First-principles data

At the r2SCAN+rVV10 level, a ThPtGaGe₂(100) slab (I4mm) shows an electron work function of 4.1 eV. According to r2SCAN+rVV10, a rock-salt yttrium monotelluride(100) slab has a surface energy σ of 0.5 J/m^2. According to r2SCAN, Zr₂Cu₃Al₁₀ (P4/mmm) has a cell volume per atom of 16 A^3/atom. At the r2SCAN level, CaMn4Al8 (I4/mmm) shows a theoretical density of 3.86 g/cm³, a formation energy ΔEcp relative to the most competing phases of 17 meV/atom, an atomization energy per atom of 3.65 eV/atom and a total DOS at the Fermi energy of 0.44 per eV per atom.